First-principles data

Task: estimate the r2SCAN+rVV10 result for Ba4Ge4H [P21/m].
Answer: ΔH_f -0.7 eV atom⁻¹

Task: estimate the PBEsol result for NiRhSb2Te2 [P-1].
Answer: ΔH_f -0.4 eV atom⁻¹

Task: estimate the r2SCAN+rVV10 result for BaTh4Pt5 [Cmcm].
Answer: ΔH_f -1.2 eV atom⁻¹

Q: What does r2SCAN give for ScOs3B4 [Cmcm]?
A: The ΔH_f is -0.5 eV atom⁻¹.